Simulation summary

Crystal; Symmetry; Functional; Energy of mixing ΔE_mix (reference states: InGaP₂ and InGaAs₂, both in space group I4̄2d) [meV atom⁻¹]
In2Ga2AsP3; C2; r²SCAN; 3.365
Ga₂In₂As₃P; C2; SCAN+rVV10; 3.633